Calculations on the gas-phase reaction VO(OtBu)3 → VO(OtBu)2 + OtBu with a collision-limit estimate on CCSD(T)//PBE0-D3(BJ) (remark: not checked against measurements) yield a log10 of an upper bound on the high-pressure rate constant in s⁻¹ (200 °C) of -20.6, a log10 of an upper bound on the high-pressure rate constant in s⁻¹ (300 °C) of -13.1 and a log10 of an upper bound on the high-pressure rate constant in s⁻¹ (400 °C) of -7.8.

With r²SCAN+rVV10, we obtain for a free-standing (010) slab of antipolar orthorhombic (Pbca) HfO2 with 2 cation layers (indexed with a = 10.0 Å, b = 5.2 Å, c = 5.0 Å, no adsorbates) (remark: not checked against measurements) an energy of the crystal that it was cut from relative to the bulk monoclinic (P21/c) phase of 24.0 meV per cation.

With r²SCAN, we obtain for an O atom (bonded to 1 In and 2 Ga; 2.20 Å from the defect) at an O vacancy holding one H (charge +1; as H on metal; the missing O was bonded to 1 In, 2 Ga and 1 Zn; nearest metals Ga at 2.0 Å, Ga at 2.2 Å, Zn at 2.2 Å, In at 2.6 Å and Ga at 2.9 Å) in amorphous indium gallium zinc oxide with an atomic ratio of In:Ga:Zn = 2:3:1 (remark: not checked against measurements; a learned potential made the glass; includes a lasting rearrangement of the glass; without the cell's charged background, about 0.2 eV higher per unit of positive charge; with the core hole its sign may differ) an initial-state O 1s binding-energy shift (relative to its element's mean in the defect-free film) of 0.30 eV and an initial-state O 1s binding-energy shift (relative to the same atom without the defect) of 0.76 eV.

With rev-vdW-DF2, we obtain for F-adsorbed γ-TiAl(110), Al-terminated (supercell area of 1.37 nm²) (remark: not checked against measurements; the surface itself rearranges; may be far too high, as forms that rebuild the surface were set aside) a mean formation energy per adsorbate (23.4 per nm², against F2(g)) of -4.44 eV.

With optB88-vdW on rev-vdW-DF2 geometries, we obtain for an ordered monolayer of the thiol C4H10S (R-SH → RS* + H*, R = butyl, H* on a surface anion) on bare wurtzite ZnO(10-10) (surface density 2.98 molecules per nm², 1 in each cell) (remark: not checked against measurements) a reaction energy per molecule (from the uncoated surface and the gas, negative if favourable) of -2.34 eV.

Calculations on the aqueous cleavage of the Si-N bond of Si(NH2)2F-NHSiH3 (a cluster model of silicon nitride) by NH2OH (by its O) (associative pathway, 3 additional explicit waters, etchant concentration 1 mol/L) with ωB97M-V/SMD//B3LYP-D4 (remark: this method missed its lab check; probably overstates the barrier, as another protonated group would leave first; ωB97M-V's Si-N barriers are far below those from measured etch rates) yield a gas-phase electronic part of the Gibbs energy barrier at 25 °C of 43.8 kJ/mol, a continuum solvation part of the Gibbs energy barrier at 25 °C of 23.9 kJ/mol, a zero-point part of the Gibbs energy barrier at 25 °C of -6.6 kJ/mol, a thermal enthalpy part of the Gibbs energy barrier at 25 °C of -1.5 kJ/mol and an entropic (-TΔS) part of the Gibbs energy barrier at 25 °C of 1.6 kJ/mol.

With r²SCAN+rVV10 on r²SCAN geometries, we obtain for an extra In atom in borosilicate glass with four B to 15 Si (charge +3, Fermi level at mid-gap, mean over cells' lowest sites) (remark: not checked against measurements; the glass is a bond-switching model) a solution energy (against bulk In) of 7.12 eV and a solution energy (against a free In atom) of 4.47 eV.

With GGA-PBEsol, we obtain for interstitial H in a stack of orthorhombic Hf0.5Zr0.5O2 between W(001) electrodes with 6.0 more O per nm² (7.5×10¹³ cm⁻² in the outer plane of the electrode at interface 1) (remark: one site in one model; not checked against measurements) a formation energy at the electrode's Fermi level (against H2 molecules) of -0.43 eV.